Computed values

At the r2SCAN+rVV10 shifted to the HSE06 gap level, KCaCdBr5 (C2/c) shows a refractive index in the long-wavelength limit of 1.75, an ion-clamped dielectric constant of 3.06, a refractive index at a wavelength of 589 nm of 1.79, a Δn(λ → ∞) of 0.033, a birefringence at 589 nm of 0.037 and a reciprocal dispersive power of 29.
According to r2SCAN+rVV10 shifted to the HSE06 gap, PuBr3F (P1) has a refractive index in the long-wavelength limit of 2.10, an ion-clamped dielectric constant of 4.40, a refractive index at a wavelength of 589 nm of 2.12, a Δn(λ → ∞) of 0.236, a birefringence at 589 nm of 0.213 and a direct optical absorption onset E_onset at 1 μm⁻¹ of 1.57 eV.
At the r2SCAN shifted to the HSE06 gap level, PON (Cc) shows a refractive index in the long-wavelength limit of 1.77, an ion-clamped dielectric constant of 3.12, a refractive index at a wavelength of 589 nm of 1.79, a Δn(λ → ∞) of 0.121, a birefringence at 589 nm of 0.130 and a reciprocal dispersive power of 59.
At the r2SCAN+U shifted to the HSE06 gap level, CaVSiO5 (C2/c) shows a refractive index in the long-wavelength limit of 2.00, an ion-clamped dielectric constant of 3.99, a refractive index at a wavelength of 589 nm of 2.08, a Δn(λ → ∞) of 0.297, a birefringence at 589 nm of 0.378 and a direct optical absorption onset E_onset at 1 μm⁻¹ of 2.69 eV.
At the r2SCAN shifted to the HSE06 gap level, Li2CaPuS4 (I-4m2) shows a refractive index in the long-wavelength limit of 2.47, an ion-clamped dielectric constant of 6.11, a refractive index at a wavelength of 589 nm of 2.90, a Δn(λ → ∞) of 0.171, a birefringence at 589 nm of 0.331 and a direct optical absorption onset E_onset at 1 μm⁻¹ of 1.78 eV.
At the r2SCAN shifted to the HSE06 gap + spin-orbit coupling level, UB2O6 (C2/c) shows a refractive index in the long-wavelength limit of 1.75, an ion-clamped dielectric constant of 3.07, a refractive index at a wavelength of 589 nm of 1.78, a Δn(λ → ∞) of 0.098, a birefringence at 589 nm of 0.095 and a reciprocal dispersive power of 43.
At the r2SCAN+U+rVV10 shifted to the HSE06 gap level, Rb2MgMnCl6 (R-3m) shows a refractive index in the long-wavelength limit of 1.69, an ion-clamped dielectric constant of 2.86, a refractive index at a wavelength of 589 nm of 1.71, a Δn(λ → ∞) of 0.008, a birefringence at 589 nm of 0.008 and a reciprocal dispersive power of 48.
At the r2SCAN+U shifted to the HSE06 gap level, FeGeF6 (P-1) shows a refractive index in the long-wavelength limit of 1.48, an ion-clamped dielectric constant of 2.19, a refractive index at a wavelength of 589 nm of 1.49, a Δn(λ → ∞) of 0.006, a birefringence at 589 nm of 0.006 and a reciprocal dispersive power of 71.
At the r2SCAN+rVV10 shifted to the HSE06 gap level, CsAcVS4 (P21/m) shows a refractive index in the long-wavelength limit of 2.20, an ion-clamped dielectric constant of 4.85, a refractive index at a wavelength of 589 nm of 2.48, a Δn(λ → ∞) of 0.214, a birefringence at 589 nm of 0.769 and a direct optical absorption onset E_onset at 1 μm⁻¹ of 2.00 eV.
According to r2SCAN+U+rVV10 shifted to the HSE06 gap, RbKNiBr4 (P21/m) has a refractive index in the long-wavelength limit of 1.74, an ion-clamped dielectric constant of 3.03, a refractive index at a wavelength of 589 nm of 1.78, a Δn(λ → ∞) of 0.047, a birefringence at 589 nm of 0.056 and a reciprocal dispersive power of 22.
According to r2SCAN+rVV10 shifted to the HSE06 gap, Pb2InNpCl8 (P2/m) has a refractive index in the long-wavelength limit of 1.93, an ion-clamped dielectric constant of 3.72, a refractive index at a wavelength of 589 nm of 1.99, a Δn(λ → ∞) of 0.064, a birefringence at 589 nm of 0.073 and a reciprocal dispersive power of 20.
At the r2SCAN+rVV10 shifted to the HSE06 gap level, C8H5F (P21) shows a refractive index in the long-wavelength limit of 1.81, an ion-clamped dielectric constant of 3.29, a refractive index at a wavelength of 589 nm of 1.87, a Δn(λ → ∞) of 0.403, a birefringence at 589 nm of 0.460 and a reciprocal dispersive power of 18.
At the r2SCAN+rVV10 shifted to the HSE06 gap level, NO2F (P21/c) shows a refractive index in the long-wavelength limit of 1.57, an ion-clamped dielectric constant of 2.46, a refractive index at a wavelength of 589 nm of 1.59, a Δn(λ → ∞) of 0.224, a birefringence at 589 nm of 0.236 and a reciprocal dispersive power of 43.
At the r2SCAN shifted to the HSE06 gap level, BaSrH2Cl2 (P4mm) shows a refractive index in the long-wavelength limit of 1.82, an ion-clamped dielectric constant of 3.32, a refractive index at a wavelength of 589 nm of 1.86, a Δn(λ → ∞) of 0.000, a birefringence at 589 nm of 0.002 and a reciprocal dispersive power of 34.
According to r2SCAN+U shifted to the HSE06 gap, CrCl2 (P21/c) has a refractive index in the long-wavelength limit of 1.82, an ion-clamped dielectric constant of 3.32, a refractive index at a wavelength of 589 nm of 1.86, a Δn(λ → ∞) of 0.098, a birefringence at 589 nm of 0.107 and a reciprocal dispersive power of 26.
According to r2SCAN+rVV10 shifted to the HSE06 gap, BaLaCuTe3 (Cmcm) has a refractive index in the long-wavelength limit of 2.79, an ion-clamped dielectric constant of 7.78, a refractive index at a wavelength of 589 nm of 3.20, a Δn(λ → ∞) of 0.092, a birefringence at 589 nm of 0.162 and a direct optical absorption onset E_onset at 1 μm⁻¹ of 1.92 eV.
At the r2SCAN+rVV10 shifted to the HSE06 gap level, KLuGeSe3 (P21/m) shows a refractive index in the long-wavelength limit of 2.67, an ion-clamped dielectric constant of 7.14, a refractive index at a wavelength of 589 nm of 3.36, a Δn(λ → ∞) of 0.544, a birefringence at 589 nm of 1.895 and a direct optical absorption onset E_onset at 1 μm⁻¹ of 1.67 eV.
According to r2SCAN shifted to the HSE06 gap, (NH4)3Ga2(PO4)3 (C2/c) has a refractive index in the long-wavelength limit of 1.59, an ion-clamped dielectric constant of 2.53, a refractive index at a wavelength of 589 nm of 1.60, a Δn(λ → ∞) of 0.019, a birefringence at 589 nm of 0.020 and a reciprocal dispersive power of 76.
At the r2SCAN+rVV10 shifted to the HSE06 gap level, C16H32Cl2Ga2N2O2 (P-1) shows a refractive index in the long-wavelength limit of 1.67, an ion-clamped dielectric constant of 2.80, a refractive index at a wavelength of 589 nm of 1.71, a Δn(λ → ∞) of 0.220, a birefringence at 589 nm of 0.275 and a reciprocal dispersive power of 21.
At the r2SCAN shifted to the HSE06 gap level, Sm2PdO4 (Cmce) shows a refractive index in the long-wavelength limit of 2.37, an ion-clamped dielectric constant of 5.61, a refractive index at a wavelength of 589 nm of 2.67, a Δn(λ → ∞) of 0.465, a birefringence at 589 nm of 0.816 and a direct optical absorption onset E_onset at 1 μm⁻¹ of 2.51 eV.
At the r2SCAN+U shifted to the HSE06 gap level, LuWO4 (P2/c) shows a refractive index in the long-wavelength limit of 2.24, an ion-clamped dielectric constant of 5.00, a refractive index at a wavelength of 589 nm of 2.31, a Δn(λ → ∞) of 0.139, a birefringence at 589 nm of 0.131 and a direct optical absorption onset E_onset at 1 μm⁻¹ of 1.92 eV.
According to r2SCAN+rVV10 shifted to the HSE06 gap, SrOsCl6 (R-3m) has a refractive index in the long-wavelength limit of 2.12, an ion-clamped dielectric constant of 4.48, a refractive index at a wavelength of 589 nm of 2.28, a Δn(λ → ∞) of 0.067, a birefringence at 589 nm of 0.049 and a direct optical absorption onset E_onset at 1 μm⁻¹ of 1.76 eV.
At the r2SCAN+rVV10 shifted to the HSE06 gap level, CsBiSnI6 (P312) shows a refractive index in the long-wavelength limit of 2.24, an ion-clamped dielectric constant of 5.03, a refractive index at a wavelength of 589 nm of 2.43, a Δn(λ → ∞) of 0.016, a birefringence at 589 nm of 0.040 and a reciprocal dispersive power of 7.9.
According to r2SCAN shifted to the HSE06 gap, CaLaAl3O7 (Cmm2) has a refractive index in the long-wavelength limit of 1.73, an ion-clamped dielectric constant of 3.00, a refractive index at a wavelength of 589 nm of 1.75, a Δn(λ → ∞) of 0.028, a birefringence at 589 nm of 0.029 and a reciprocal dispersive power of 52.
According to r2SCAN+rVV10 shifted to the HSE06 gap, BaZrS3 (C2/m) has a refractive index in the long-wavelength limit of 2.79, an ion-clamped dielectric constant of 7.79, a refractive index at a wavelength of 589 nm of 2.51, a Δn(λ → ∞) of 0.320, a birefringence at 589 nm of 0.223 and a direct optical absorption onset E_onset at 1 μm⁻¹ of 0.94 eV.
According to r2SCAN+rVV10 shifted to the HSE06 gap, C6H6BBrO2 (P-1) has a refractive index in the long-wavelength limit of 1.77, an ion-clamped dielectric constant of 3.14, a refractive index at a wavelength of 589 nm of 1.82, a Δn(λ → ∞) of 0.396, a birefringence at 589 nm of 0.441 and a reciprocal dispersive power of 24.
At the r2SCAN+rVV10 shifted to the HSE06 gap level, Ba2PbUS6 (C2/m) shows a refractive index in the long-wavelength limit of 2.70, an ion-clamped dielectric constant of 7.29, a refractive index at a wavelength of 589 nm of 3.31, a Δn(λ → ∞) of 0.047, a birefringence at 589 nm of 0.100 and a direct optical absorption onset E_onset at 1 μm⁻¹ of 2.15 eV.
According to r2SCAN+U shifted to the HSE06 gap, Ag5Mn2F12 (C2/m) has a refractive index in the long-wavelength limit of 1.90, an ion-clamped dielectric constant of 3.60, a refractive index at a wavelength of 589 nm of 2.98, a Δn(λ → ∞) of 0.309, a birefringence at 589 nm of 1.487 and a direct optical absorption onset E_onset at 1 μm⁻¹ of 2.06 eV.
According to r2SCAN shifted to the HSE06 gap, Ca3HgF8 (Pm-3m) has a refractive index in the long-wavelength limit of 1.54, an ion-clamped dielectric constant of 2.36, a refractive index at a wavelength of 589 nm of 1.55, a reciprocal dispersive power of 68, a direct optical absorption onset E_onset at 1 μm⁻¹ of 6.44 eV and a computed onset–gap separation (E_onset − E_gap) of 1.10 eV.
At the r2SCAN shifted to the HSE06 gap level, AgInGeO4 (I-4) shows a refractive index in the long-wavelength limit of 1.82, an ion-clamped dielectric constant of 3.31, a refractive index at a wavelength of 589 nm of 1.89, a Δn(λ → ∞) of 0.054, a birefringence at 589 nm of 0.055 and a direct optical absorption onset E_onset at 1 μm⁻¹ of 2.64 eV.
At the r2SCAN shifted to the HSE06 gap level, CsNa2Y2(BO3)(PO4)2 (Cmcm) shows a refractive index in the long-wavelength limit of 1.62, an ion-clamped dielectric constant of 2.62, a refractive index at a wavelength of 589 nm of 1.63, a Δn(λ → ∞) of 0.025, a birefringence at 589 nm of 0.026 and a reciprocal dispersive power of 65.
According to r2SCAN+rVV10 shifted to the HSE06 gap, AlIrCl6 (C2) has a refractive index in the long-wavelength limit of 1.97, an ion-clamped dielectric constant of 3.90, a refractive index at a wavelength of 589 nm of 2.02, a Δn(λ → ∞) of 0.089, a birefringence at 589 nm of 0.103 and a reciprocal dispersive power of 28.